Simulation summary

CeOs$_{4}$B$_{4}$ (P4$_{2}$/n, No. 86)
functional: r²SCAN
mean Bader charge on cerium atoms: 1.67 e
mean Bader charge on osmium atoms: -0.25 e
mean Bader charge on boron atoms: -0.16 e

Ca$_{3}$IrZn$_{3}$ (C2/m, No. 12)
functional: r²SCAN
average atomic basin volume of calcium from Bader analysis: 15.8 Å3
average atomic basin volume of iridium from Bader analysis: 31.7 Å3
average atomic basin volume of zinc from Bader analysis: 28.3 Å3

Sc6RuIn2 (P-62m)
functional: r²SCAN
scandium 3d density of states at the Fermi energy per eV per scandium atom: 1.10
ruthenium 4d density of states at the Fermi energy per eV per ruthenium atom: 0.52
indium 5s density of states at the Fermi energy per eV per indium atom: 0.026
indium 5p density of states at the Fermi energy per eV per indium atom: 0.47

WMnPd$_{6}$ (P4/mmm, No. 123)
functional: r²SCAN
interband part of Im ε(ω) at a photon energy of 3 eV: 24
interband part of Im ε(ω) at a photon energy of 5 eV: 6.5

CuMn$_{5}$O$_{12}$ (C2/m, No. 12)
functional: r²SCAN+U+rVV10
hole mass along the a-axis: 2.7 m_e
b-axis hole effective mass: 35 m_e

CaAgZn$_{2}$F$_{8}$ (I$\bar{4}$m2, No. 119)
functional: HSE06
calculated E$_{g}$^dir: 2.63 eV

Ba$_{3}$Au$_{2}$Zn$_{2}$ (Immm, No. 71)
functional: r²SCAN
elastic constant C$_{44}$: 11.0 GPa
elastic constant C$_{55}$: 8.9 GPa
elastic constant C$_{66}$: 8.2 GPa

BaNiCuGa (R3m, No. 160)
functional: r²SCAN
lightness in the CIE L*a*b* color space: 79
a* coordinate in CIELAB color space: -2
color parameter b*: 7
chroma in the CIE L*a*b* colour space: 7